First-principles data

[DFT-r2SCAN] a-GaZnO (Ga:Zn = 1:1), Zn atom (bonded to 3 O; 3.97 Å from the defect) at an O vacancy (charge 0; the missing O was bonded to 1 Ga and 3 Zn; nearest metals Ga at 1.6 Å, Zn at 1.8 Å, Zn at 2.5 Å, Zn at 2.7 Å and Ga at 3.6 Å) (remark: such values missed their lab check; a learned potential made the glass): quadrupole coupling C_Q of ⁶⁷Zn = 55.6 MHz, field-gradient asymmetry η = 0.31